transition-state theory with Eckart tunneling on PBE0-D3(BJ)//ωB97X-D3(BJ) run on gas-phase abstraction Ru(CH2CHCHCH2)(PhEt) + H → Ru(cyclo[C(CHCH3)CHCHCHCHCH])(CH2CHCHCH2) + H2, PhEt: ethylbenzene (remark: not checked against measurements) finished: log₁₀[k_∞(100 °C)/(cm³ molec⁻¹ s⁻¹)] = -11.8, log₁₀[k_∞(200 °C)/(cm³ molec⁻¹ s⁻¹)] = -11.6, log₁₀[k_∞(300 °C)/(cm³ molec⁻¹ s⁻¹)] = -11.4, log₁₀[k_∞(400 °C)/(cm³ molec⁻¹ s⁻¹)] = -11.3
transition-state theory with Eckart tunneling on CCSD(T)//ωB97X-D3(BJ) run on the gas-phase abstraction GaF3 + H → GaF2 + HF (remark: this method's rates of abstraction were about tenfold off measurements; its basis overbinds saddles with such heavy atoms, so the barrier is probably too low) finished: log₁₀[k_∞(100 °C)/(cm³ molec⁻¹ s⁻¹)] = -15.6, log₁₀[k_∞(200 °C)/(cm³ molec⁻¹ s⁻¹)] = -14.5, log₁₀[k_∞(300 °C)/(cm³ molec⁻¹ s⁻¹)] = -13.7, log₁₀[k_∞(400 °C)/(cm³ molec⁻¹ s⁻¹)] = -13.2